Sc2HfZn6 (space group #191) was studied in r2SCAN meta-GGA, where its absorption of a small sphere in water (400 to 700 nm) equals 22 μm²/μm³ and its absorption of a small sphere in water (700 to 1350 nm) equals 6.2 μm²/μm³. Fe3Zn5 (space group #65) was studied in r2SCAN meta-GGA, where its absorption of a small sphere in water (400 to 700 nm) equals 19 μm²/μm³ and its absorption of a small sphere in water (700 to 1350 nm) equals 5.8 μm²/μm³. Hf5Ru4In (space group #123) was studied in r2SCAN meta-GGA, where its absorption of a small sphere in water (400 to 700 nm) equals 11 μm²/μm³ and its absorption of a small sphere in water (700 to 1350 nm) equals 3.9 μm²/μm³. Ni4BiSb12 (space group #204) was studied in r2SCAN meta-GGA, where its absorption of a small sphere in water (400 to 700 nm) equals 11 μm²/μm³ and its absorption of a small sphere in water (700 to 1350 nm) equals 4.0 μm²/μm³. Within r2SCAN meta-GGA, CoPt (space group Cmcm) is found to have an absorption of a small sphere in water (400 to 700 nm) of 11 μm²/μm³ and an absorption of a small sphere in water (700 to 1350 nm) of 3.4 μm²/μm³. Within r2SCAN+rVV10, Mg6SnBi2 (space group #71) is found to have an absorption of a small sphere in water (400 to 700 nm) of 11 μm²/μm³ and an absorption of a small sphere in water (700 to 1350 nm) of 6.9 μm²/μm³. Within r2SCAN meta-GGA, Fe4Ir2AlSi (space group #115) is found to have an absorption of a small sphere in water (400 to 700 nm) of 15 μm²/μm³ and an absorption of a small sphere in water (700 to 1350 nm) of 5.2 μm²/μm³. Within r2SCAN meta-GGA, Sr2MgNi2 (space group #71) is found to have an absorption of a small sphere in water (400 to 700 nm) of 20 μm²/μm³ and an absorption of a small sphere in water (700 to 1350 nm) of 7.0 μm²/μm³. Within r2SCAN meta-GGA, Sc6MnP2 (space group #189) is found to have an absorption of a small sphere in water (400 to 700 nm) of 18 μm²/μm³ and an absorption of a small sphere in water (700 to 1350 nm) of 5.9 μm²/μm³. Within r2SCAN meta-GGA, SrPd3Si2 (space group #74) is found to have an absorption of a small sphere in water (400 to 700 nm) of 21 μm²/μm³ and an absorption of a small sphere in water (700 to 1350 nm) of 9.3 μm²/μm³. CuAu6In2 (space group #136) was studied in r2SCAN meta-GGA, where its absorption of a small sphere in water (400 to 700 nm) equals 20 μm²/μm³ and its absorption of a small sphere in water (700 to 1350 nm) equals 2.3 μm²/μm³. Within r2SCAN meta-GGA, Mg4Cu2Ga5 (space group #10) is found to have an absorption of a small sphere in water (400 to 700 nm) of 8.9 μm²/μm³ and an absorption of a small sphere in water (700 to 1350 nm) of 1.7 μm²/μm³.